DFT results

* MgPb2SnS4 [P2/m]: r2SCAN+rVV10 V/N 23.5 Å3/atom
* MoV₂Nb [F4̄3m, cubic]: DFT (PBEsol) V/N 14.7 Å3/atom
* CuAu₂PSe₄ [I4̄, tetragonal]: MS-PBEl V/N 23.0 Å3/atom
* PbSn₄Te₅ [I4, tetragonal]: PET-OMat-S (machine-learned potential) V/N 33.6 Å3/atom